Computed values

PdC<sub>10</sub>N<sub>2</sub>H<sub>10</sub>I<sub>2</sub> (C2/m) by r²SCAN+rVV10 -> number of 2p electrons per nitrogen atom in filled states 3.5, occupied N 2p band centre relative to the VBM -5.97 eV, number of 1s electrons per hydrogen atom in filled states 0.7, occupied H 1s band centre relative to the VBM -6.71 eV, number of 4d electrons per palladium atom in filled states 8.9, occupied Pd 4d band centre relative to the VBM -1.86 eV
V4Rh5In (P4/mmm) by r2SCAN -> volume dependence of the magnetic moment, ∂ln m/∂ln V 2.51, incompressibility K 213 GPa
RhCoCr<sub>2</sub> (I4/mmm) by r2SCAN -> unscreened plasma frequency 4.22 eV, rms band velocity at the Fermi level 3.22 ×10⁵ m/s, ρ<sub>0λ</sub> product 9.48 ×10⁻¹⁶ Ω m², minimum plasma frequency 3.87 eV, max. plasma freq. 4.38 eV, ρλ product along the best axis 8.76 ×10⁻¹⁶ Ω m²
tetragonal GaHf2Ti (P4/mmm, #123) by r2SCAN -> magnitude of C<sub>Q</sub>(Ti) 23.0 MHz, highest NQR transition frequency for Ti 4.93 MHz, electric field gradient (EFG) V<sub>zz</sub> at gallium nuclei -1.58 ×10²¹ V/m², EFG asymmetry (Ga) 0.15, magnitude of C<sub>Q</sub>(Ga) 6.54 MHz, highest NQR transition frequency for Ga 3.29 MHz
Co<sub>2</sub>Ca<sub>4</sub>BaN<sub>4</sub> (P4/ncc) by r2SCAN -> magnetization M 0.00 μB/atom
Ga<sub>2</sub>Cu<sub>2</sub>PtLa (Cmmm) by r2SCAN -> mean atoms-in-molecules (AIM) basin volume for La 21.4 Å^3, mean atoms-in-molecules (AIM) basin volume for Pt 23.5 Å^3, mean atoms-in-molecules (AIM) basin volume for Cu 14.8 Å^3, mean atoms-in-molecules (AIM) basin volume for Ga 14.5 Å^3
CsDy(C<sub>2</sub>O<sub>4</sub>)(SO<sub>4</sub>)·H<sub>2</sub>O (P2<sub>1</sub>/c) by r²SCAN+rVV10 -> m<sub>e</sub>*[010] 15 m₀, electron effective mass along a direction 2° from [001] 20 m₀, m<sub>e</sub>* at 2° from the (100) plane normal 36 m₀
Ga<sub>3</sub>AuNi<sub>4</sub> (P4/mmm) by r2SCAN -> Fermi-level density of states g(E<sub>F</sub>) in the presence of SOC 0.54 per eV per atom
Am<sub>2</sub>NaS<sub>3</sub> (Immm) by r2SCAN -> magnitude of the Am spin magnetic moment with spin-orbit coupling 5.95 Bohr magnetons, total m<sub>s</sub> (with SOC) 12.70 μB per formula unit
CdMgRb<sub>2</sub>F<sub>6</sub> (Fm-3m) by r²SCAN shifted to the HSE06 gap -> direct absorption onset at α = 10 μm⁻¹ 8.20 eV, absorption coefficient at 589 nm from direct transitions 0.00 per μm, maximum theoretical PV efficiency for a 0.5-micrometer-thick absorber (direct absorption only) 0.0 %
GaZn<sub>3</sub>LuO<sub>6</sub> (R3m) by r²SCAN shifted to the HSE06 gap -> static refractive index n(0) 1.91, high-frequency dielectric constant 3.64, index of refraction n for 589 nm light 1.95, long-wavelength birefringence 0.013, Δn at 589 nm 0.015, constringence 25
InRb<sub>2</sub>CsI<sub>4</sub> (P2/m) by r²SCAN+rVV10 -> nearest-neighbour bond length d(In–I) 3.57 Å, nearest-neighbour bond length d(Rb–I) 3.58 Å, nearest-neighbour bond length d(Cs–I) 3.73 Å
C<sub>5</sub>H<sub>6</sub>N<sub>3</sub>NaO<sub>7</sub> (P2<sub>1</sub>/m) by r²SCAN+rVV10 -> elastic constant C<sub>44</sub> 18.6 GPa, elastic constant C<sub>55</sub> 9.1 GPa, elastic constant C<sub>66</sub> 8.3 GPa, elastic constant C<sub>15</sub> -6.3 GPa, elastic constant C<sub>25</sub> -12.7 GPa, elastic constant C<sub>35</sub> -12.3 GPa
Fe<sub>2</sub>V (I4/mmm) by r2SCAN -> mean atoms-in-molecules (AIM) basin volume for V 10.4 Å^3, mean atoms-in-molecules (AIM) basin volume for Fe 13.2 Å^3
(NH<sub>4</sub>)<sub>2</sub>SO<sub>3</sub>·H<sub>2</sub>O (P2<sub>1</sub>/c) by r²SCAN+rVV10 -> number of 2p electrons per oxygen atom in filled states 5.0, occupied O 2p band centre relative to the VBM -3.32 eV
Pt<sub>4</sub>Ba<sub>2</sub>Ge<sub>3</sub>As (P-4m2) by r2SCAN -> ρλ figure of merit along the worst transport axis 98.5 ×10⁻¹⁶ Ω m²
Cu<sub>3</sub>S<sub>2</sub>F<sub>2</sub> (P2<sub>1</sub>/c) by r2SCAN -> heat of formation -0.83 eV atom⁻¹
Ru<sub>5</sub>FeZr<sub>6</sub> (Immm) by r2SCAN -> nearest-neighbour bond length d(Zr–Fe) 2.80 Å, nearest-neighbour bond length d(Zr–Ru) 2.81 Å
V4CuGaC2 (P-6m2) by r2SCAN -> mean atoms-in-molecules (AIM) basin volume for V 9.4 Å^3, mean atoms-in-molecules (AIM) basin volume for Cu 16.3 Å^3, mean atoms-in-molecules (AIM) basin volume for Ga 17.6 Å^3, mean atoms-in-molecules (AIM) basin volume for C 10.3 Å^3
Y<sub>2</sub>SeS<sub>2</sub> (Immm) by r²SCAN+rVV10 -> elastic constant C<sub>44</sub> 10.6 GPa, elastic constant C<sub>55</sub> 42.4 GPa, elastic constant C<sub>66</sub> 28.8 GPa
NaSmMgCl6 (P-31c) by r²SCAN+rVV10 -> average volume per atom 25.6 Å^3/atom
CoMnN2 (I-42d) by HSE06 -> calculated single-spin-channel band gap 1.76 eV
IrRhCoV (Pmmm) by r2SCAN -> average volume per atom 12.9 Å^3/atom
Sn<sub>10</sub>Au<sub>4</sub>Ni (R-3m) by r2SCAN -> nearest-neighbour bond length d(Ni–Sn) 2.66 Å, nearest-neighbour bond length d(Au–Sn) 2.86 Å